Calculated properties

- rhombohedral Hf4ZrC5 (space group R-3m), neutral Zr-on-Hf antisite defect (Zr_Hf) (site 2 of 2), supercell of 30 atoms: PBEsol D(E) averaged from about 0.4 eV below to about 0.4 eV above EF 0.150 states/eV per atom
- Sn7Si5 (space group P3m1), Al substituting for Sn (site 6 of 7), 14.3% Al: MS2 D(E) averaged from about 0.4 eV below to about 0.4 eV above EF 0.176 states/eV per atom
- orthorhombic As, substitutional Ge impurity (Ge_As), substitution level 1/24: PBE+D3(BJ) D(E) averaged from about 0.4 eV below to about 0.4 eV above EF 0.174 states/eV per atom
- orthorhombic CoPtSi2 (space group Pmc21), Co-site Fe (Fe_Co), substitution level 1/8: r2SCAN D(E) averaged from about 0.4 eV below to about 0.4 eV above EF 0.238 states/eV per atom
- SnGeSb4Te8 (space group P-1): PBE D(E) averaged from about 0.4 eV below to about 0.4 eV above EF 0.446 states/eV per atom
- rhombohedral GeSc2Se2Te2 (space group R3m), Se-site Cl (Cl_Se) (3-fold site), substitution level 1/8: LDA D(E) averaged from about 0.4 eV below to about 0.4 eV above EF 0.305 states/eV per atom
- tetragonal Ti3HfCN3 (space group P4/mmm): r2SCAN D(E) averaged from about 0.4 eV below to about 0.4 eV above EF 0.385 states/eV per atom
- monoclinic GeSiCSn (space group Pm): PBE+D3(BJ) D(E) averaged from about 0.4 eV below to about 0.4 eV above EF 0.099 states/eV per atom
- tetragonal SrPd2As2 (space group I4/mmm): r2SCAN D(E) averaged from about 0.4 eV below to about 0.4 eV above EF 0.427 states/eV per atom
- rocksalt YSb (space group Fm-3m), Sb-site Sn (Sn_Sb), x_Sn = 12.5%: PBEsol (remark: doubtful) D(E) averaged from about 0.4 eV below to about 0.4 eV above EF 0.265 states/eV per atom
- cubic Sc4Ir7Si6 (space group Im-3m), Si-site Ge (Ge_Si), substitution level 1/12: PBEsol D(E) averaged from about 0.4 eV below to about 0.4 eV above EF 0.419 states/eV per atom
- orthorhombic W4GeSi7 (space group Amm2): PBEsol D(E) averaged from about 0.4 eV below to about 0.4 eV above EF 0.154 states/eV per atom
- monoclinic InGaPSb (space group Cm): PBEsol D(E) averaged from about 0.4 eV below to about 0.4 eV above EF 0.097 states/eV per atom, highest Γ-point phonon frequency of the simulation cell 315.3 1/cm
- hexagonal TaMoSe4 (space group P-6m2), Se-site Te (Te_Se) (next to 3 Ta), substitution level 1/16: optB86b-vdW (remark: doubtful) D(E) averaged from about 0.4 eV below to about 0.4 eV above EF 0.336 states/eV per atom
- NbReSi (space group P31m): rev-vdW-DF2 D(E) averaged from about 0.4 eV below to about 0.4 eV above EF 0.559 states/eV per atom
- monoclinic Cd3S2Te (space group C2/m): PBEsol D(E) averaged from about 0.4 eV below to about 0.4 eV above EF 0.151 states/eV per atom